Simulation summary

Q: What does r2SCAN give for LiZn2BO4 (I-42m)?
A: The ρ is 4.64 g/cm^3, the decomposition energy ΔE_d (compound minus competing phases) is 32 meV atom⁻¹ and the crystal binding energy relative to isolated atoms is 4.83 eV atom⁻¹.